Simulation summary

crystal  case  theory  remark  result
regular Si-O bond near the interface of SiO2 on Si(001)  0.7 Å into the amorphous SiO2 from interface 1, total charge 0, reaction: Si-O + NH3 → Si-NH2 + H-O  r2SCAN+rVV10 + transition-state theory with a kT/h prefactor  one path at one site in one model; the bonds that change differ from those named; more than one step, with one saddle converged; not checked against measurements  log10 kf (kf in s⁻¹, ZPE-corrected) at 125 °C -16.0; log10 kf (kf in s⁻¹, ZPE-corrected) at 400 °C -3.9; log10 of the ZPE-corrected reverse rate constant in s⁻¹ at 125 °C 4.5; log10 of the ZPE-corrected reverse rate constant in s⁻¹ at 400 °C 8.1
an O vacancy near the interface of Al2O3 on GaN(0001)  1.7 Å into the amorphous Al2O3 from interface 2, the N face, (000-1), of GaN against Al2O3, total charge +1, reaction: H in the O vacancy → the vacancy + H on a nearby anion  HISS + transition-state theory with a kT/h prefactor  one path at one site in one model; an end point may not be fully relaxed; more than one step, with one saddle converged; not checked against measurements  log10 kf (kf in s⁻¹, ZPE-corrected) at 125 °C -27.4; log10 kf (kf in s⁻¹, ZPE-corrected) at 400 °C -10.7
a Si dangling bond (backed by three O) near the interface of SiO2 on the polar faces of 4H-SiC  4.6 Å into the amorphous SiO2 from interface 1, the Si face, (0001), of 4H-SiC against SiO2, total charge 0, reaction: Si-H + H2S → Si-SH + H2  r2SCAN+rVV10 + transition-state theory with a kT/h prefactor  one path at one site in one model; an end point may not be fully relaxed; not checked against measurements  log10 kf (kf in s⁻¹, ZPE-corrected) at 125 °C -11.0; log10 kf (kf in s⁻¹, ZPE-corrected) at 400 °C -1.0